First-principles data

SOGGA11 predicts that HfMn2O3 (space group No. 190) has a magnetic moment of 1.2 μB/atom.

rSCAN predicts that Co5Ni (space group No. 6) has a magnetic moment of 1.6 μB/atom.